0.12% In-doped Cu with 200 nm grains and Σ5(100) twist GBs by GGA-PBE → GB self-diffusion activation energy (solute-covered boundary) 1.04 eV, energy of the segregated relative to the unsegregated state -0.752 eV
Cu with 0.176% Nb, 60 nm grains and Σ5(310) boundaries by VASP (PBEsol) with Borisov's relation → GB self-diffusion activation energy (solute-covered boundary) 1.36 eV, solute concentration in the grain interior 0.000 at%, energy of the segregated relative to the unsegregated state -1.38 eV, log10 of the time-to-failure (TTF) in h 5.12
Al_(1−x)Ca_x (x = 0.3%) with 50 nm crystallites and Σ5(310) grain boundaries by PBE saddle and defect formation energies → GB self-diffusion activation energy (solute-covered boundary) 0.984 eV
Cu_(1−x)Zr_x (x = 0.075%) with 200 nm crystallites and Σ5(310) grain boundaries by our DFT code (PBE) with saddles → GB self-diffusion activation energy (solute-covered boundary) 1.35 eV, solute concentration in the grain interior 0.018 at%, energy of the segregated relative to the unsegregated state -1.63 eV, log10 of the time-to-failure (TTF) in h 6.40
Cu_(1−x)Nb_x (x = 0.4%) with 30 nm crystallites and Σ5(310) grain boundaries by VASP (PBEsol) with Borisov's relation → GB self-diffusion activation energy (solute-covered boundary) 1.36 eV, solute concentration in the grain interior 0.024 at%, energy of the segregated relative to the unsegregated state -1.38 eV, log10 of the time-to-failure (TTF) in h 5.15
Al_(1−x)Y_x (x = 0.155%) with 60 nm crystallites and Σ5(310) grain boundaries by PBE saddle and defect formation energies → GB self-diffusion activation energy (solute-covered boundary) 1.05 eV
Al_(1−x)Y_x (x = 0.1%) with 200 nm crystallites and Σ5(310) grain boundaries by our DFT code (PBE) with saddles → GB self-diffusion activation energy (solute-covered boundary) 1.13 eV, solute concentration in the grain interior 0.036 at%, energy of the segregated relative to the unsegregated state -1.39 eV, log10 of the time-to-failure (TTF) in h 3.59
0.14% Sn-doped Cu with 100 nm grains and Σ5(100) twist GBs by VASP (PBEsol) with Borisov's relation → GB self-diffusion activation energy (solute-covered boundary) 1.13 eV, solute concentration in the grain interior 0.069 at%, energy of the segregated relative to the unsegregated state -0.719 eV, log10 of the time-to-failure (TTF) in h 4.74
Cu with 0.3% Sb, 40 nm grains and Σ5(310) boundaries by GGA-PBE → GB self-diffusion activation energy (solute-covered boundary) 0.881 eV, energy of the segregated relative to the unsegregated state -0.896 eV
Cu with 0.05% Zr, 200 nm grains and Σ5(100) twist boundaries by our DFT code (PBE) with saddles → GB self-diffusion activation energy (solute-covered boundary) 1.07 eV, solute concentration in the grain interior 0.014 at%, energy of the segregated relative to the unsegregated state -0.913 eV, log10 of the time-to-failure (TTF) in h 4.22
Cu with 0.11% Zr, 200 nm grains and Σ5(310) boundaries by VASP (PBEsol) with Borisov's relation → GB self-diffusion activation energy (solute-covered boundary) 1.60 eV, solute concentration in the grain interior 0.054 at%, energy of the segregated relative to the unsegregated state -1.75 eV, log10 of the time-to-failure (TTF) in h 6.43
Cu_(1−x)Nb_x (x = 0.15%) with 90 nm crystallites and Σ5(310) grain boundaries by VASP (PBEsol) with Borisov's relation → GB self-diffusion activation energy (solute-covered boundary) 1.36 eV, solute concentration in the grain interior 0.025 at%, energy of the segregated relative to the unsegregated state -1.38 eV, log10 of the time-to-failure (TTF) in h 5.26
Cu_(1−x)Zr_x (x = 0.15%) with 120 nm crystallites and Σ5(310) grain boundaries by our DFT code (PBE) with saddles → GB self-diffusion activation energy (solute-covered boundary) 1.35 eV, solute concentration in the grain interior 0.054 at%, energy of the segregated relative to the unsegregated state -1.63 eV, log10 of the time-to-failure (TTF) in h 6.38
Cu_(1−x)Zr_x (x = 0.22%) with 60 nm crystallites and Σ5(310) grain boundaries by GGA-PBE → GB self-diffusion activation energy (solute-covered boundary) 1.36 eV, energy of the segregated relative to the unsegregated state -1.80 eV